First-principles data

Within r²SCAN, a Zn atom (bonded to 4 O; 2.87 Å from the defect) at interstitial H (charge -1; as H on metal; nearest metals Ga at 1.5 Å, Zn at 2.1 Å, Ga at 2.7 Å, Zn at 2.9 Å and Ga at 3.1 Å) in amorphous Ga-Zn oxide (Ga:Zn = 1:1) (remark: not checked against measurements; a learned potential made the glass; usually not the lowest form at this charge; includes a lasting rearrangement of the glass; without the cell's charged background, about 0.2 eV higher per unit of positive charge; with the core hole its sign may differ) is found to have an initial-state ΔBE(Zn 1s) vs. the Zn mean in the defect-free film of 0.05 eV and an initial-state Zn 1s core-level shift (CLS) from the same atom's binding energy in the pristine structure of 0.34 eV.
A Zn atom (bonded to 4 O; to 5 O without the defect; 2.38 Å from the defect) at an O vacancy holding one H (charge -1; as H on metal; the missing O was bonded to 5 Zn; nearest metals Zn at 2.0 Å, Zn at 2.0 Å, Zn at 2.2 Å, Zn at 2.4 Å and Zn at 2.5 Å) in a-GaZnO (Ga:Zn = 1:5) was studied in r²SCAN (remark: not checked against measurements; a learned potential made the glass; it may ionize in a larger cell; metals trap two of the electrons, and in HSE06 such forms are almost never as stable as charge +1; without the cell's charged background, about 0.2 eV higher per unit of positive charge; with the core hole its sign may differ), where its initial-state ΔBE(Zn 1s) vs. the Zn mean in the defect-free film equals 0.18 eV and its initial-state Zn 1s core-level shift (CLS) from the same atom's binding energy in the pristine structure equals 0.45 eV.
A Zn atom (bonded to 4 O; 3.90 Å from the defect) at an O vacancy holding one H (charge -1; as H on metal; the missing O was bonded to 1 In and 3 Zn; nearest metals Zn at 1.6 Å, Zn at 1.9 Å, In at 2.1 Å, Zn at 2.5 Å and Zn at 3.1 Å) in amorphous In-Zn oxide (In:Zn = 1:5) was studied in r²SCAN (remark: not checked against measurements; a learned potential made the glass; it may ionize in a larger cell; metals trap two of the electrons, and in HSE06 such forms are almost never as stable as charge +1; without the cell's charged background, about 0.2 eV higher per unit of positive charge; with the core hole its sign may differ), where its initial-state ΔBE(Zn 1s) vs. the Zn mean in the defect-free film equals 0.22 eV and its initial-state Zn 1s core-level shift (CLS) from the same atom's binding energy in the pristine structure equals -0.10 eV.
Within r²SCAN, a Zn atom (bonded to 4 O; 3.58 Å from the defect) at an O vacancy holding one H (charge +1; as H on metal; the missing O was bonded to 2 In and 2 Zn; nearest metals Zn at 1.8 Å, In at 2.0 Å, In at 2.5 Å, Zn at 2.7 Å and In at 3.5 Å) in amorphous In-Ga-Zn oxide (In:Ga:Zn = 2:1:3) (remark: not checked against measurements; a learned potential made the glass; without the cell's charged background, about 0.2 eV higher per unit of positive charge; with the core hole its sign may differ) is found to have an initial-state ΔBE(Zn 1s) vs. the Zn mean in the defect-free film of 0.62 eV and an initial-state Zn 1s core-level shift (CLS) from the same atom's binding energy in the pristine structure of 0.04 eV.
Within r²SCAN, a Zn atom (bonded to 5 O; 3.32 Å from the defect) at interstitial H (charge -1; as a hydroxyl; nearest metals Ga at 2.5 Å, In at 2.7 Å, In at 2.8 Å, In at 3.2 Å and Ga at 3.2 Å) in amorphous 1:4:1 indium-gallium-zinc oxide (remark: not checked against measurements; a learned potential made the glass; metals trap two of the electrons, and in HSE06 such forms are almost never as stable as charge +1; without the cell's charged background, about 0.2 eV higher per unit of positive charge; with the core hole its sign may differ) is found to have an initial-state ΔBE(Zn 1s) vs. the Zn mean in the defect-free film of -0.28 eV and an initial-state Zn 1s core-level shift (CLS) from the same atom's binding energy in the pristine structure of -0.24 eV.